At the r²SCAN-D4//ωB97X-D3(BJ) level, the reactant complex of the gas-phase protolysis TiCpCl3 + N2H4 → Ti(NH2NH)CpCl2 + HCl (2S+1 = 1) (remark: not checked against measurements) shows an enthalpy at 298 K with respect to the infinitely separated reactants of -44.5 kJ mol⁻¹.
At the DFT (LDA) level, monoclinic (P21/c) Hf0.5Zr0.5O2 with Ho on 12.5% of the cation sites and compensating vacancies on 3.12% of the O sites (stress-free, one quasi-random Hf14Zr14Ho4O62 cell) (remark: not checked against measurements) shows a shortest pseudocubic lattice parameter of 5.116 Å, an intermediate edge length of the pseudocubic cell of 5.169 Å and a pseudocubic long-axis length of 5.262 Å.
According to rev-vdW-DF2//r²SCAN+rVV10, the etch step *RuF3 + *F → RuF4(g) (the Ru is an adatom, and takes F from the terrace) on RuAl(110) bearing 9.0 F per nm² on the terrace (simulation cell with a 1.00 nm² cross-section parallel to the surface) (remark: not checked against measurements; its electronic state is in doubt; r2SCAN+rVV10's magnetism here may be an artefact; the initial surface has a lower form) has an E_rxn to the adsorbed product (lowest-energy configuration found) of 0.78 eV.
At the ωB97M-V//ωB97X-D3(BJ) level, the gas-phase dissociative ionization e⁻ + Co(CO)2(NO)(NCMe) → Co(CO)2(NCMe)⁺ (rearranged) + NO + 2 e⁻ (NCMe: acetonitrile) (remark: not checked against measurements; spin-contaminated) shows a thermodynamic energy threshold E_thr at 0 K of 7.13 eV.
According to G0W0@ωB97X-D3(BJ)//ωB97X-D3(BJ), gaseous NbCl4(SMe) (name: tetrachloro(methanethiolato)niobium) (remark: not checked against measurements) has a binding energy of occupied level 7 counted down from the HOMO, degenerate levels counted once of 13.0 eV, a binding energy of occupied level 8 counted down from the HOMO, degenerate levels counted once of 13.6 eV, a binding energy of occupied level 9 counted down from the HOMO, degenerate levels counted once of 13.8 eV, a binding energy of occupied level 10 counted down from the HOMO, degenerate levels counted once of 14.1 eV, a binding energy of occupied level 11 counted down from the HOMO, degenerate levels counted once of 14.2 eV and a binding energy of occupied level 12 counted down from the HOMO, degenerate levels counted once of 15.5 eV.
According to LDA on r²SCAN+rVV10 geometries, a free-standing (001) film of 6 cation layers cut from polar orthorhombic (Pca21) Hf0.5Zr0.5O2 (polar axis c, Hf and Zr in alternate planes, 1×2 cell, with 1 × (F⁻ added on the positive face and O replaced by F on the negative face) per 53 Å² cell) (remark: not checked against measurements) has a ΔE_vac (P+ surface minus P− surface) of 0.35 eV.
According to r²SCAN ΔSCF on r²SCAN+rVV10 geometries, an F atom (bonded to S; F-S 1.65 Å; one of 2 alike) of intact adsorbed SF4 on Ir(111), with a quarter layer of O in fcc hollows (2×2) (coverage 0.98 per nm²) (remark: its lab check passed, but had no case like this; at best metastable, as a reacted form is lower) has a F 1s binding energy (referenced to the Fermi level, calibrated to one measured line) of 684.82 eV.
According to ωB97M-V//r²SCAN+rVV10, the reaction O-In(acac)2* + H2O → O-In(OH)(acac)* + Hacac (co-reactant's ligand exchange; following O-H* + In(acac)3 → O-In(acac)2* + Hacac; the grafted In is bonded to one O and two OH of the surface) on hydroxyl-terminated β-Ga2O3(010), 5.8 terminal OH and 5.8 bridging OH per nm² (cell cross-section 1.37 nm² parallel to the surface) (remark: r2SCAN+rVV10 missed its lab check on barriers; a higher saddle may lie on the way; a lower path may exist; the barrier may be largely the molecule's release from another site; the reference surface relaxed to a lower form) has an E_act, greatest rise from an energy minimum to a first-order saddle point of 1.76 eV, an energy of the transition state above the separated reactants of 0.83 eV and a reverse barrier height with respect to an intermediate of 0.44 eV.
At the r²SCAN+rVV10 level, the reaction C2H4(g) → C2H4* (addition to dangling bonds; one C atom bonds to the bare site) at a bare Si atom on 3C-SiC(001)-2×1, otherwise covered with H (H bonded to a neighbouring Si, A = 1.52 nm² per cell) shows a ZPE contribution to the surface reaction barrier E_a, referenced to the adsorbed reactant of -0.01 eV, a ΔE_ZPE of the TS with respect to the separated reactants of 0.03 eV, a zero-point correction to E_ads before reaction of 0.04 eV and a change in zero-point energy from the separated reactants to the product of 0.02 eV.
According to rev-vdW-DF2, HCOOH adsorbed on the Rh(111) surface with 1.3 preadsorbed Cp ligands per nm² (1.57 nm² of surface per periodic cell) has a nearest surface Rh distance from adsorbate O of 2.19 Å, a longest intra-adsorbate O-C bond length of 1.31 Å, an intra-adsorbate C–H bond length of 1.10 Å and an intra-adsorbate O–H bond length of 1.03 Å.
According to LC-ωPBE-D3(BJ)/SMD//B3LYP-D4 with no outer waters and a literature proton hydration energy, the 0/−1 couple [VOCl2(H2O)3]/[VCl2(OH)2(H2O)2]⁻ in water (remark: the same calculation in ωB97M-V/SMD missed its lab check; the method's mean absolute error on like measurements is 0.44 V) has an E°_red (vs. SHE) of 0.02 V.
At the PBE0-D3(BJ) on r²SCAN+rVV10 geometries level, the reaction Si-O + HCl → Si-Cl + H-O of one molecule with one Si-O bond in HfSiO4 (amorphous) (single site picked for low TS energy, d(Si–O) = 1.57 Å, attacked Si coordination 4 O, leaving O coordination 1 Si + 1 Hf, ∠Si–O–Hf = 163°) (remark: a learned potential made the glass) shows a calculated Γ-point band gap of the cell before the molecule is introduced of 6.71 eV.
At the LAK on r²SCAN geometries level, an O atom (bonded to 2 In and 1 Zn; 2.78 Å from the defect) at an O vacancy (charge +2; the missing O was bonded to 2 Ga and 2 Zn; nearest metals Ga at 2.1 Å, Zn at 2.2 Å, Zn at 2.5 Å, Ga at 2.6 Å and Ga at 3.4 Å) in In-Ga-Zn oxide (amorphous, 1:2:1 metal atomic ratio) (remark: such values missed their lab check; a learned potential made the glass) shows a C_Q(¹⁷O) of 4.74 MHz.
At the HSE06 ΔSCF on r²SCAN+rVV10 geometries level, a C atom (bonded to 2 H, N and C; one of 8 alike) of intact adsorbed Hf(NEt2)4 on amorphous Al2O3 with 7.2 OH per nm² (coverage 0.45 per nm²) (remark: not checked against measurements; one small patch, and a learned potential made the glass; the surface is metastable, as it has a lower form; at best metastable, as a reacted form is lower) shows a core-level C 1s binding-energy shift (relative to C bonded to 2 H, N and C in gaseous Hf(NEt2)4, a mean over 8 such atoms) of -0.87 eV.
At the r²SCAN ΔSCF on r²SCAN+rVV10 geometries level, a C atom (bonded to H and 2 C) of intact adsorbed hexafluoroacetylacetone (enol) on amorphous HfO2 with 6.7 F atoms/nm² (adsorbate coverage of 0.84 per nm²) (remark: not checked against measurements; one small patch, and a learned potential made the glass; the surface is metastable, as it has a lower form; a bond of the surface opens) shows a C 1s CLS (ref. C bonded to H and 2 C in Hhfac gas) of -1.35 eV, an initial-state part of the C 1s shift (relative to C bonded to H and 2 C in gaseous Hhfac) of 0.04 eV and a final-state (screening) part of the C 1s shift (relative to C bonded to H and 2 C in gaseous Hhfac) of -1.39 eV.
According to r²SCAN with semicore states, an O atom (bonded to 2 Ga and 1 Zn at 1.83 to 2.04 Å) in In-Ga-Zn oxide (amorphous, 3:2:1 metal atomic ratio) (melt-quench model no. 7, without defects) (remark: such values missed their lab check; a learned potential made the glass) has a C_Q(¹⁷O) of 5.48 MHz.
At the TASK on r²SCAN geometries level, beta-Ga2O3 (C2/m) containing 3.2×10²¹ rhenium atoms per cubic centimeter in place of 8.33% of its gallium atoms (charge-neutral periodic doping, site bonded to 6 oxygen atoms, cell fixed to the undoped r2SCAN lattice, no spin-orbit interaction) (remark: not checked against measurements) shows a calculated mean energy of the minority-spin Re d level in the gap (above the valence band edge) of 4.28 eV, a calculated bottom of the minority-spin Re d level in the gap (above the valence band edge) of 4.11 eV, a calculated top of the minority-spin Re d level in the gap (above the valence band edge) of 4.39 eV, a filling of the minority-spin Re d level in the gap of 99 % and a share on Re of the minority-spin Re d level in the gap of 84 %.
According to DFT-r2SCAN, a Ga vacancy holding 2 added H near the Al2O3-on-GaN(0001) interface (interface 1 (Al2O3 on Ga-polar GaN(0001)), 0.8 Å into the GaN) (remark: one site in one model; includes a wider rearrangement of the stack; not checked against measurements) has a binding energy (positive if bound) relative to 2 separate atoms of interstitial H 5.1 Å into the GaN (Fermi level at the CBM of GaN) of 6.97 eV.
According to r²SCAN ΔSCF, Sc at a substitutional site (ScC) in cubic diamond (C) (charge -1, atom: C with 3 C at 1.48 Å and 1 Sc at 1.91 Å, 1.9 Å from the defect) (remark: such values missed their lab check; one k-point can split like atoms by about 0.3 eV) has a C 1s XPS chemical shift relative to the defect-free host of -3.59 eV, a C 1s BE shift due to initial-state effects, relative to the perfect lattice of -3.50 eV and a final-state contribution to the C 1s core-level shift relative to the perfect crystal of -0.09 eV.
According to PBEsol + harmonic transition-state theory on rescaled r²SCAN geometries and vibrations, an added sulfur atom in amorphous MoN (without quantum tunnelling, averaged across cells) (remark: not checked against measurements; a most stable site has a host atom moved to another place, and a lower one may have been missed; an unconverged hop may be higher; leaves out a cell with no converged saddle; for H in metallic glasses such barriers are mostly above the measured ones; a learned potential made the glass; may be off by several orders of magnitude) has a lg(D/(m²·s⁻¹)) at 25 °C of -66.9, a lg(D/(m²·s⁻¹)) at 100 °C of -54.9 and a lg(D/(m²·s⁻¹)) at 400 °C of -33.6.
At the ωB97M-V/SMD//B3LYP-D4 with no outer waters and a literature proton hydration energy level, the aqueous-phase deprotonation step [Ce(C10H13N2O8)(H2O)2] → [Ce(C10H12N2O8)(H2O)2]⁻ + H⁺ (ligand, in any protonation state: ethylenediaminetetraacetate) (remark: this method missed its lab check; the method's mean absolute error on like measurements is 4.1 log units) shows a negative base-10 logarithm of the acid dissociation constant at 25 °C of 0.3 and a Δ_rG⦵(25 °C) of 1.5 kJ mol⁻¹.
According to r²SCAN with semicore states, an O atom (bonded to 4 In at 2.15 to 2.21 Å) in In-Ga-O in the amorphous phase (In:Ga at. ratio 3:1) (melt-quench model no. 5, without defects) (remark: such values missed their lab check; a learned potential made the glass) has a C_Q(¹⁷O) of -1.69 MHz.
According to r²SCAN+rVV10 with HSE06 band edges, Gd on Bi's site in rhombohedral Bi2Se3 (space group R-3m) (remark: this method missed its lab check) has a sole stable charge state of 0.00 e.
According to LAK on r²SCAN geometries, an O atom (bonded to 1 In and 3 Zn; 3.42 Å from the defect) at an O vacancy with one H 2.4 Å away (charge -1; as H on metal; the missing O was bonded to 2 In, 1 Ga and 1 Zn; the metals nearest to the vacant site are In at 1.7 Å, Ga at 1.9 Å, Zn at 2.3 Å, In at 2.6 Å and Zn at 3.4 Å) in amorphous In-Ga-Zn oxide (In:Ga:Zn = 1:3:6) (remark: such values missed their lab check; a learned potential made the glass; it may ionize in a larger cell; metals trap two of the electrons, and in HSE06 such forms are almost never as stable as charge +1) has a C_Q(¹⁷O) of -2.12 MHz.
At the PBEsol on r²SCAN+rVV10 geometries level, a Pca2_1 Hf0.5Zr0.5O2 (001) slab in vacuum (6 cation layers) (P along c, Hf/Zr alternating planes, 1×2, +P face capped with 2 OH⁻ and −P face with 2 H⁺, 2×Sm_Hf and 1×V_O per 53 Å² cell, dopants in the topmost cation layer at the OH⁻-capped +P face) (remark: not checked against measurements; includes a lasting rearrangement of the host) shows an E_sol(Sm), bixbyite Sm2O3 consumed, monoclinic HfO2 released of -0.458 eV per Sm.
According to DFT-HSE06, an Ir-on-B substitution (IrB) in Al7BN8 (space group #8) (ordered alloy) (remark: spin-orbit coupling matters here, and is left out; less sure for a partly filled d or f shell; the host's gap may be too narrow) has a (2+/+) defect level above the top of the valence band of 1.20 eV, a (2+/+) defect level below the bottom of the conduction band of 3.84 eV, a (+/0) defect level above the top of the valence band of 1.80 eV, a (+/0) defect level below the bottom of the conduction band of 3.25 eV, a (0/-) defect level above the top of the valence band of 2.99 eV and a (0/-) defect level below the bottom of the conduction band of 2.05 eV.
According to r²SCAN+rVV10, the reaction Si-O + H2 → Si-H + H-O of one molecule with one Si-O bond in La2Si2O7 (amorphous) (one scissile bond (1.59 Å, chosen for a low TS), attacked Si center bound to 4 O, leaving-group O to 1 Si and 2 La at 94° and 114° to the scissile bond) (remark: this method missed its lab check on reaction energies; a learned potential made the glass; other bonds change too; the search is unsure in glasses with a metal; the attacked bond doesn't fully break) has an overall reaction energy from the free gas molecule and guest-free glass to the product (negative if downhill) of 0.91 eV.
According to r²SCAN on r²SCAN+rVV10 geometries, a surface Ta atom (bonded to H and 10 Ta, and to B of the adsorbate; 0.1 Å above the adsorbate-free surface's top heavy atom; one of 3 alike) beside the adsorbed product of the step BH3 → BH2* + H* on bare Ta(110) (coverage 0.81 per nm²) (remark: the product may have lower forms) has a ground-state partial charge on Ta from Bader analysis of 0.29 e, a final-state partial charge on Ta from Bader analysis, including the charge of the core hole of -0.45 e and a difference between the highest and lowest initial-state Ta 4f7/2 shifts of like atoms of 0.34 eV.
According to optB88-vdW//rev-vdW-DF2, Ni(CO)4 on Al/Ni-terminated NiAl(110) in the presence of preadsorbed C2H5 (2.1 × 10¹⁴ cm⁻²) (0.94 nm² of surface per periodic cell) (remark: the same calculation in rev-vdW-DF2 missed its lab check on clean surfaces; an adsorbed state may be short-lived) has a change in E_ads with respect to the pristine surface (positive = less strongly bound) of 0.11 eV.
At the r²SCAN+rVV10 level, one HF molecule on free-standing monolayer h-BN with a pyrene-shaped 16-atom pore (four fused rings) whose 10 edge atoms are each terminated by one H (the two faces of the relaxed defect are inequivalent, one labelled upper) (remark: r2SCAN+rVV10 missed its lab check on the few such cases measured) shows an adsorption energy (in its physisorption well on the way out below, negative if bound) of -0.299 eV, an adsorption energy (in its physisorption well on the upper side on the way in, negative if bound) of -0.259 eV and a barrier to pass through the sheet from its deepest physisorption well of 0.093 eV.
According to optB88-vdW//rev-vdW-DF2, the reaction HCl* → Cl* + H* on Si-terminated NbSi2(10-12) precovered with 5.2 Cl per nm² (1.53 nm² cell) (remark: the same calculation in rev-vdW-DF2 missed its lab check on clean surfaces' barriers) has an activation energy from the adsorbed reactant of 0.33 eV and an activation energy of the reverse reaction from the separately adsorbed products of 1.43 eV.
According to r²SCAN+rVV10, the reaction O-H* + SiHMe(OEt)2 → O-SiHMe(OEt)* + EtOH (first ligand exchange) on low-cristobalite SiO2(101) carrying 4.9 single (Q³) SiOH groups per 100 Å² (calculated in a cell of 1.63 square nanometers) (remark: not checked against measurements) has an E_ads before reaction (negative = bound) of -1.09 eV, an overall reaction energy ΔE (isolated reactants → isolated products) of -0.60 eV, a final-state energy with the by-product desorbed, referenced to the isolated reactants (best site found) of -0.67 eV, a reaction energy ΔE from non-interacting reactants to adsorbed products, desorption not included of -1.05 eV and a ΔE_des (gaseous product) of 0.45 eV.